crystal & space group & case & functional & lowest zone-center optical phonon frequency (negative if imaginary) [cm-1] \\
\hline
CdZnO$_2$ & #160 & under 2 GPa pressure & PET-OMat-S (machine-learned potential) & 62.65 \\
Ga2SeS & P-6m2 & - & r2SCAN+rVV10 & 21.01 \\
LiInSn$_2$O$_6$ & #25 & - & MACE-MPA-0+D3(BJ) (machine-learned potential) & 50.43 \\
HfTiV$_2$O$_8$ & #3 & - & MACE-MPA-0 (machine-learned potential) & -224.2 \\